Ba2HOI (P3m1) by diffusion Monte Carlo on cohesion (with LDA's fixed nodes, against r2SCAN+rVV10) → diffusion Monte Carlo correction to the cohesive energy -0.17 eV per atom
LiPN2 (I-42d) by diffusion Monte Carlo on cohesion (with LDA's fixed nodes, against r2SCAN) → diffusion Monte Carlo correction to the cohesive energy 0.00 eV per atom
pyrite-type MgTe2 by diffusion Monte Carlo on cohesion (with LDA's fixed nodes, against r2SCAN+rVV10) → diffusion Monte Carlo correction to the cohesive energy -0.15 eV per atom
Rb2BaCl6 (P-1) by diffusion Monte Carlo on cohesion (with LDA's fixed nodes, against r2SCAN+rVV10) → diffusion Monte Carlo correction to the cohesive energy 0.01 eV per atom
CsTe2S4 (P1) by diffusion Monte Carlo on cohesion (with LDA's fixed nodes, against r2SCAN) → diffusion Monte Carlo correction to the cohesive energy -0.08 eV per atom
gamma-MgH2 by diffusion Monte Carlo on cohesion (with LDA's fixed nodes, against r2SCAN) → diffusion Monte Carlo correction to the cohesive energy -0.03 eV per atom
Ba3P2Se8 (P21/c) by diffusion Monte Carlo on cohesion (with LDA's fixed nodes, against r2SCAN+rVV10) → diffusion Monte Carlo correction to the cohesive energy -0.20 eV per atom
Li6O(PO4)Br (F-43m) by diffusion Monte Carlo on cohesion (with LDA's fixed nodes, against r2SCAN) → diffusion Monte Carlo correction to the cohesive energy 0.04 eV per atom
LiSiB (P63mc) by diffusion Monte Carlo on cohesion (with LDA's fixed nodes, against r2SCAN) → diffusion Monte Carlo correction to the cohesive energy -0.10 eV per atom
Rb6AlSb3 (P21/m) by diffusion Monte Carlo on cohesion (with LDA's fixed nodes, against r2SCAN) → diffusion Monte Carlo correction to the cohesive energy -0.02 eV per atom
SbSBr (Pnma) by diffusion Monte Carlo on cohesion (with LDA's fixed nodes, against r2SCAN+rVV10) → diffusion Monte Carlo correction to the cohesive energy -0.19 eV per atom
KLiBeF4 (P63) by diffusion Monte Carlo on cohesion (with LDA's fixed nodes, against r2SCAN) → diffusion Monte Carlo correction to the cohesive energy 0.00 eV per atom
Ca4P6O19 (P-1) by diffusion Monte Carlo on cohesion (with LDA's fixed nodes, against r2SCAN) → diffusion Monte Carlo correction to the cohesive energy -0.03 eV per atom
zinc blende BeSe (F-43m) by diffusion Monte Carlo on cohesion (with LDA's fixed nodes, against r2SCAN+rVV10) → diffusion Monte Carlo correction to the cohesive energy -0.26 eV per atom
Li3ScCl6 (C2) by diffusion Monte Carlo on cohesion (with LDA's fixed nodes, against r2SCAN) → diffusion Monte Carlo correction to the cohesive energy 0.02 eV per atom
Sr2H2ICl (P4mm) by diffusion Monte Carlo on cohesion (with LDA's fixed nodes, against r2SCAN) → diffusion Monte Carlo correction to the cohesive energy 0.02 eV per atom
ordered MgTe0.25Se0.75 (R3m) by diffusion Monte Carlo on cohesion (with LDA's fixed nodes, against r2SCAN+rVV10) → diffusion Monte Carlo correction to the cohesive energy -0.10 eV per atom
TeO3 (R-3c) by diffusion Monte Carlo on cohesion (with LDA's fixed nodes, against r2SCAN) → diffusion Monte Carlo correction to the cohesive energy -0.38 eV per atom
SrMgF4 (C2/c) by diffusion Monte Carlo on cohesion (with LDA's fixed nodes, against r2SCAN) → diffusion Monte Carlo correction to the cohesive energy -0.05 eV per atom
alpha-CsSO2F (Pnma) by diffusion Monte Carlo on cohesion (with LDA's fixed nodes, against r2SCAN) → diffusion Monte Carlo correction to the cohesive energy -0.08 eV per atom
ordered BeTe0.75Se0.25 (I-42m) by diffusion Monte Carlo on cohesion (with LDA's fixed nodes, against r2SCAN) → diffusion Monte Carlo correction to the cohesive energy -0.08 eV per atom
cubic Na2S by diffusion Monte Carlo on cohesion (with LDA's fixed nodes, against r2SCAN+rVV10) → diffusion Monte Carlo correction to the cohesive energy -0.04 eV per atom
Na6TeO6 (P21/c) by diffusion Monte Carlo on cohesion (with LDA's fixed nodes, against r2SCAN) → diffusion Monte Carlo correction to the cohesive energy -0.10 eV per atom
CaMgTe2 (R-3m) by diffusion Monte Carlo on cohesion (with LDA's fixed nodes, against r2SCAN) → diffusion Monte Carlo correction to the cohesive energy 0.02 eV per atom